Calculated properties

* a-HfO₂ with OH coverage of 6.7 nm⁻², C atom (bonded to 2 H, N and C; one of 2 alike) of intact adsorbed SiH3(NEt2), θ = 0.84 nm⁻²: PBEsol ΔSCF on r2SCAN+rVV10 geometries (remark: not checked against measurements; one small patch, and a learned potential made the glass) core-level C 1s binding-energy shift (relative to C bonded to 2 H, N and C in gaseous SiH3(NEt2)) -1.08 eV
* entrance-channel complex of the gas-phase MoH₃Cl + SiH₄ → MoH₄ + SiH₃Cl exchange reaction, S = 1: PBE0-D3(BJ)//ωB97X-D3(BJ) (remark: not checked against measurements) enthalpy change from the free reactants at 298 K -70.5 kJ/mol
* cassiterite (SnO₂), complex of N replacing O and N replacing O, charge -1, Cs but nearly C2h symmetry, local vibrational mode: the 2nd highest of 2, mainly a stretch of Sn-N: HSE06 at r2SCAN's lattice (remark: its lab check passed, but had no case like this; may lie within the host's longitudinal optical band) harmonic frequency ω 778 cm⁻¹
* elementary step *H₂O₂ → 2 *OH on Mo(110) in the presence of 1.7 preadsorbed C₆H₆ species per nm², surface cell area 1.75 nm²: RPBE//rev-vdW-DF2 (remark: no saddle, as the path falls straight to the products; a reactant or product has no intact minimum) E_max(proposed path) − E(separately adsorbed products) 4.61 eV, barrier along the proposed path, relative to the gas-phase reactant -0.20 eV